Simulation summary

According to PBEsol, LiScHf2N4 (space group I-4m2) has a magnetic moment of 0.00 μB per atom.
At the r2SCAN level, Mo₃P₄Zr (space group P6̄m2) shows a density of 6.79 g/cm³, a cohesive energy of 5.38 eV/atom and a states at Fermi level of 0.364 per eV per atom.
At the r2SCAN level, Li2TaSbO6 (space group P-1) shows a magnetic moment of 0.00 μB per atom.
According to r2SCAN, alpha-diplatinum silicide has a phonon-limited resistivity at 300 K along the best direction in r2SCAN of 3.52 μΩ cm, a ratio of the highest to the lowest resistivity by direction in r2SCAN of 1.32, a phonon-limited resistivity at 77 K by Ziman's formula in r2SCAN of 0.79 μΩ cm, a rise of the phonon-limited resistivity with temperature at 300 K of 0.36 % per K, a Drude lifetime of the electrons at 300 K in r2SCAN of 21.2 fs and a plasma energy in r2SCAN of 7.41 eV.
According to r2SCAN, B₂LaN₃ (space group Fdd2) has a calculated band gap of 1.54 eV.
According to r2SCAN, Ca₂O₁₂Rb₂W₃ (space group P2₁2₁2₁) (remark: without LO-TO splitting) has a highest zone-center phonon of 971 cm⁻¹.
At the r2SCAN+rVV10 with independent particles and G0W0's gap level, Cl₆MgTe (space group P3̄1c) shows an electronic permittivity by independent particles of 3.96, a Abbe number of 20.7, a spread of the onset of absorption between polarisations of 0.00 eV and a limiting solar efficiency of a film 500 nm thick of 0.0 %.
At the r2SCAN, from the Fermi surface level, CuFPSr (space group P4/nmm) shows a mean plasma frequency of 3.56 eV.
At the r2SCAN level, AuPdSb₂ (space group P3̄m1) shows a volume of 22.3 Å³ per atom.
At the the Bethe-Salpeter equation (on r2SCAN's bands) level, F₆Ga₂Si (space group Fm3̄m) shows a binding energy of the lowest singlet exciton by the Bethe-Salpeter equation of 0.900 eV, a height of the first bright exciton above the lowest singlet of 0.000 meV, a total oscillator strength of the first bright exciton of 14.33 per nm³, a best-polarised oscillator strength of the first bright exciton of 14.3 per nm³ and a height of the lowest singlet exciton above the lowest triplet of 1603.8 meV.
At the linear response in PBEsol level, rock salt gallium telluride shows an electron-phonon coupling λ of 0.62.
At the r2SCAN level, CaNi2SiP (space group I4mm) shows a phonon-limited resistivity at 300 K along the best direction of 18.48 μΩ cm, a ratio of the highest to the lowest resistivity by direction of 1.54, a phonon-limited resistivity at 77 K by Ziman's formula in r2SCAN of 3.02 μΩ cm, a rise of the phonon-limited resistivity with temperature at 300 K in r2SCAN of 0.385 % per K, a Drude lifetime of the electrons at 300 K in r2SCAN of 10.5 fs and a plasma energy in r2SCAN of 4.39 eV.
According to r2SCAN, C15 Al₂Ca has a density of 2.46 g/cm³ and a states at Fermi level of 0.42 per eV per atom. When it is measured, the density is 2.405 g/cm³ (X-ray density).
According to r2SCAN, Sn₂Zr (space group Fddd) has a magnetic moment of 0.00 μB per atom.
According to r2SCAN, Sc2WAlC2 (space group P63/mmc) has a volume of 14.3 Å³ per atom.
At the PBE level, Li₂PdSi (space group F4̄3m) shows a magnetic moment of 0.00 μB per atom.
At the a learned potential, on a structure that the potential relaxed and DFT didn't level, LuN₆NaRe₂ (space group Pc) shows a volume by a learned potential, on a structure that it relaxed and DFT didn't of 11.42 Å³ per atom, a formation energy by a learned potential, on a structure that it relaxed and DFT didn't of -0.224 eV per atom and an energy above rivals by a learned potential, on a structure that it relaxed and DFT didn't of 316 meV per atom.
According to r2SCAN, CaGaTl (space group P6̄m2) has a formation energy of -0.46 eV per atom.
According to HSE06, Na2ZnSiTe4 (space group C2) has a calculated band gap of 2.16 eV.
At the r2SCAN+rVV10 level, RbVF6 (space group R-3) shows a volume of 14.4 Å³ per atom.
According to r2SCAN, Be₅Co₂Ni (space group I4/mmm) has a calculated band gap of 0.00 eV.
According to r2SCAN+rVV10, As₄HgZn (space group F222) has a magnetic moment of 0.00 μB per atom.
According to r2SCAN, AsLiSSe (space group Cc) has a density of 3.80 g/cm³, an energy above competing phases of 2 meV/atom and a cohesive energy of 3.16 eV/atom.
At the r2SCAN level, Bi₄O₁₃Re₂ (space group P2₁) shows a formation energy of -1.55 eV per atom.